First-principles data

compound, symmetry, system, theory, remark, result
RbNdS2, R-3m, at 600 K, r²SCAN+rVV10, -, intragrain lattice thermal conductivity along a for a grain size of 100 nm 1.7 W/mK; grain-interior phonon thermal conductivity parallel to b at 100 nm grain size 1.7 W/mK; lattice thermal conductivity along the c axis within a single 100 nm grain 0.97 W/mK
MgNb₂O₆, C2/m, p-type conduction, HSE06 + spin-orbit coupling, -, maximum power factor divided by relaxation time at room temperature 26 ×10¹⁰ W/(m K² s); maximum power factor divided by relaxation time at 600 K 43 ×10¹⁰ W/(m K² s); maximum power factor divided by relaxation time at 900 K 47 ×10¹⁰ W/(m K² s)
K₂AgVS₄, Fddd, electrons as charge carriers, r²SCAN + spin-orbit coupling, "The undoped crystal's own electrons and holes change the coefficient by 10 μV/K or more up to 10¹⁸ per cm³ at 900 K, and the second set's often at heavier doping and lower temperature too. Those values hang on the gap, and on giving electrons and holes the same relaxation time. r2SCAN usually makes a gap too narrow. HSE06 gives these bands a gap of 2.31 eV; The electrons are so heavy that they may hop rather than move in bands, which the calculation assumes", maximum power factor divided by relaxation time at room temperature 7.9 ×10¹⁰ W/(m K² s); maximum power factor divided by relaxation time at 600 K 13 ×10¹⁰ W/(m K² s); maximum power factor divided by relaxation time at 900 K 14 ×10¹⁰ W/(m K² s)
YCu3O2(SeO3)2Cl, Pmmn, -, DFT (r2SCAN), -, square root of the per-axis mean-square displacement (MSD) of Y at 298 K 0.077 Å; square root of the per-axis mean-square displacement (MSD) of Cu at 298 K 0.104 Å; square root of the per-axis mean-square displacement (MSD) of Se at 298 K 0.082 Å; square root of the per-axis mean-square displacement (MSD) of Cl at 298 K 0.211 Å; square root of the per-axis mean-square displacement (MSD) of O at 298 K 0.104 Å